Calculated properties

Q: What does MACE-MPA-0 (machine-learned potential) give for SnAgCo2 in P4/mmm, No. 123?
A: The shear modulus (Hill average) is 31.81 GPa, the Young's modulus (Hill average) is 86.96 GPa, the elastic constant C11 is 184.2 GPa, the elastic constant C12 is 59.86 GPa, the elastic constant C13 is 110.9 GPa and the elastic constant C33 is 106.1 GPa.